DFT results

We ran LDA on rescaled PBEsol geometries on the open step along [11-2] on the (111) surface of Rh in Fm-3m (unreconstructed, one layer high, from the vicinal (132) surface with terraces 5.3 Å wide) (remark: the same calculation in r2SCAN+rVV10 missed its lab check) and found that its step energy per repeat unit along the edge is 1184 meV and its ledge energy per unit length is 257.5 meV/Å. We ran PBEsol on the step along [011] on the (100) surface of TiN in Fm-3m (unreconstructed, one layer high, from the vicinal (5 -1 1) surface with terraces 7.4 Å wide, lowest-energy edge termination in PBEsol at midway chemical potentials, whose least coordinated atom is N with 3 neighbours, with 0.5 more N atoms per period than the crystal and its terraces would have) (remark: the same calculation in r2SCAN+rVV10 missed its lab check) and found that its formation energy per step period at the center of the chemical potential range bounded by the pure elements is 1114 meV, its ledge energy per unit length at the centre of the chemical potential window set by the pure elements is 374.1 meV/Å, its step energy per repeat unit under Ti-rich conditions (Δμ_Ti = 0 relative to elemental Ti) is 2086 meV and its step energy per repeat unit under N-rich conditions (Δμ_N = 0 relative to elemental N) is 142 meV. We ran r2SCAN+rVV10 on rescaled PBEsol geometries on the surface step with line direction [001] on the (110) plane of cubic Cu in Fm-3m (obtained from the unreconstructed stepped (210) surface with single-layer steps and 3.8 Å terraces) (remark: this method missed its lab check) and found that its step energy per repeat unit along the edge is 176 meV and its ledge energy per unit length is 49.4 meV/Å. We ran RPBE on rescaled PBEsol geometries on the surface step with line direction [001] on the (110) plane of cubic intermetallic RuAl in Pm-3m (1 ML step without reconstruction, from vicinal (210) (w_terrace = 6.3 Å), 2nd most stable step-edge termination at mid-range μ in PBEsol, CN_min = 8 (Ru), ΔN_Al = −0.5 per period referenced to bulk and terraces) (remark: the same calculation in r2SCAN+rVV10 missed its lab check; the unreconstructed terrace may be unstable against steps) and found that its formation energy per step period at the center of the chemical potential range bounded by the pure elements is 1149 meV, its ledge energy per unit length at the centre of the chemical potential window set by the pure elements is 380.3 meV/Å, its step energy per repeat unit under Ru-rich conditions (Δμ_Ru = 0 relative to elemental Ru) is 834 meV and its step energy per repeat unit under Al-rich conditions (Δμ_Al = 0 relative to elemental Al) is 1463 meV.